First-principles data

compound & symmetry & system & theory & remark & result \\
\hline
SmPd2Si & Pnma & - & DFT-r2SCAN & - & K$_{0}$ 130 GPa \\
Sc$_{4}$C$_{3}$ & I$\bar{4}$3d, No. 220 & palladium interstitial & DFT-r2SCAN & with the framework broken & binding energy E$_{b}$ of one inserted Pd atom -3.30 eV \\
Cu$_{2}$ZnSnTe$_{2}$Se$_{2}$ & P1, No. 1 & no spin & r2SCAN+rVV10 & - & crystal density 5.93 g/cc; atomization energy per atom 3.32 eV/atom \\
Gd$_{16}$Bi$_{15}$GaO$_{48}$ & R3, No. 146 & - & DFT-HSE06 & - & theoretical band gap with SOC 3.56 eV \\
Hf$_{2}$C & P$\bar{3}$m1, No. 164 & - & DFT-r2SCAN & - & volume per atom 16 Å³ per atom \\
ordered W$_{0.875}$Mo$_{0.125}$ & Im$\bar{3}$m, No. 229 & - & DFT-r2SCAN & - & shear modulus of elasticity 156 GPa; Young's modulus 401 GPa \\
Nb$_{6}$OsPd & I4/mmm, No. 139 & - & DFT-r2SCAN & - & volume per atom 17 Å³ per atom \\
ScTe3 & P21/m & - & r2SCAN+rVV10 & - & sliding barrier ΔE$_{slide}$ 3.92 meV/Å^2; barrier height for layer gliding (at the higher-barrier gap where there are two) 3.92 meV/Å^2 \\
Ba$_{16}$O$_{15}$F & Im$\bar{3}$m, No. 229 & - & r2SCAN0 & - & theoretical E$_{gap}$ 0.0 eV \\
NbMoN$_{2}$ & Pmmn, No. 59 & neutral nitrogen vacancy, N-rich & DFT-r2SCAN & - & formation energy E$_{f}$ 0.2 eV \\
Sr$_{4}$SiN$_{4}$ & P$\bar{1}$, No. 2 & - & DFT-r2SCAN & - & theoretical E$_{gap}$ 1.4 eV \\
KLaSiSe$_{4}$ & P2$_{1}$, No. 4 & - & DFT-HSE06 & - & theoretical minimum direct band gap 3.14 eV; theoretical band gap with SOC 2.94 eV \\
(001) tetragonal inverse spinel zinc orthogermanate surface & - & - & DFT-r2SCAN & - & IP 6.2 eV \\
4H-carborundum & - & silicon-site iron & r2SCAN, against HSE06's band edges & - & donor ionisation energy (E$_{C}$ − E$_{D}$) 2.22 eV; defect acceptor level above the valence band edge 1.43 eV; min(E$_{T}$ − E$_{V}$, E$_{C}$ − E$_{T}$) for the deepest defect level 1.43 eV \\
ZnO (zinc monoxide) & - & zinc-site sodium & the study of a defect (r2SCAN, against HSE06's band edges, with one trapped carrier's self-interaction removed) & - & defect formation energy E$_{f}$ (E$_{F}$ at midgap, most favorable chemical potentials) 1.03 eV \\
ScTaGe & I4/mmm, No. 139 & - & DFT-r2SCAN & - & theoretical E$_{gap}$ 0.0 eV \\
Li8Te2O9 & P-1 & - & DFT-r2SCAN & - & enthalpy of formation -1.8 eV/atom \\
Hg$_{8}$Cd$_{7}$WTe$_{8}$S$_{8}$ & P1, No. 1 & - & r2SCAN+rVV10 & - & shear modulus of elasticity 10 GPa; Young's modulus 27 GPa \\
MnRuSb$_{6}$ & C2/m, No. 12 & - & DFT-r2SCAN & - & crystal density 7.06 g/cc; E$_{hull}$ (compound itself excluded from the hull) 3 meV/atom; atomization energy per atom 3.26 eV/atom; DOS at the Fermi level 0.03 per eV per atom \\
ScZr$_{2}$Sn & Cmcm, No. 63 & - & DFT-r2SCAN & - & enthalpy of formation -0.5 eV/atom \\
Y$_{12}$Cu$_{5}$Sb & Immm, No. 71 & - & DFT-PBEsol & - & enthalpy of formation -0.3 eV/atom \\
(71$\bar{1}$) HfZr$_{4}$O surface & C2/c, No. 15 & - & r2SCAN+rVV10 & - & surface energy 2.2 J/m² \\
HoY$_{3}$Fe$_{4}$Ge$_{8}$O$_{28}$ & P1, No. 1 & zinc interstitial & r2SCAN+U & with the framework broken & binding energy E$_{b}$ of one inserted Zn atom -0.53 eV \\
Na$_{2}$MnO$_{2}$ & C2/c, No. 15 & - & DFT-HSE06 & - & theoretical minimum direct band gap 2.26 eV \\
(11$\bar{2}$2) CaZnSi surface & P$\bar{6}$m2, No. 187 & - & DFT-r2SCAN & - & WF 3.8 eV \\
Cs$_{2}$Mo$_{3}$O$_{10}$ & C2/c, No. 15 & - & r2SCAN+U & - & crystal density 4.04 g/cc; E$_{hull}$ (compound itself excluded from the hull) -9 meV/atom \\
Si$_{2}$(CN$_{2}$)N$_{2}$ & Aea2, No. 41 & nitrogen-site oxygen & the study of a defect in HSE06 (with r2SCAN+rVV10's lattice and size correction) & - & acceptor transition level of the defect above the valence band maximum (HSE06) 3.90 eV; deepest defect level from the nearest band edge (HSE06) 2.83 eV; E$_{C}$ − E$_{D}$ of the dopant (HSE06) 2.98 eV \\
La$_{2}$B$_{4}$O$_{9}$ & P$\bar{1}$, No. 2 & - & DFT-r2SCAN & - & volume per atom 10 Å³ per atom \\
Ba7CaW16O48(TeO3)8 & Cm & - & DFT-HSE06 & - & theoretical E$_{gap}$ 4.2 eV \\
Cu$_{2}$ZnGeTe$_{3}$S & Cm, No. 8 & silver interstitial & a hydrogen-like model (on r2SCAN+rVV10's band mass) & a hydrogen-like estimate & donor ionisation energy (E$_{C}$ − E$_{D}$) 0.02 eV; min(E$_{T}$ − E$_{V}$, E$_{C}$ − E$_{T}$) for the deepest defect level 0.02 eV \\
Mg$_{3}$Ta$_{2}$O$_{8}$ & C2/c, No. 15 & - & DFT-r2SCAN & - & net magnetic moment μ 0.0 μB per atom \\
Pd$_{2}$AgBi & Fm$\bar{3}$m, No. 225 & - & DFT-r2SCAN & - & shear modulus of elasticity 24 GPa; Young's modulus 68 GPa \\